First-principles data

Crystal, Symmetry, Method, D(E) averaged from about 0.2 eV below to about 0.2 eV above EF [states/eV per atom], avg. Fermi velocity vF [10⁵ m/s]
MoZrN2, P-6m2, DFT (PBEsol), 0.522, 2.689